| Crystal | Symmetry | Theory | Result |
|---|---|---|---|
| La$_{2}$MnCrO$_{6}$ | P-1 | r2SCAN+U | magnetic moment per atom 0.00 Bohr magnetons per atom |
| Rb4La3PaTe8 | R-3m | r2SCAN+rVV10 | electronic density of states N(E$_{F}$) with SO coupling 0.42 per eV per atom |